Calculated properties

V2AlC (P63/mmc), Zn migration by the interstitial mechanism | r²SCAN | magnetic moment of Zn in the lowest-energy state: 0 Bohr magnetons | relaxation volume in the lowest-energy state: 13.4 Å3 | shortest Zn-Al distance in the lowest-energy state: 2.19 Å | shortest Zn-V distance in the lowest-energy state: 2.69 Å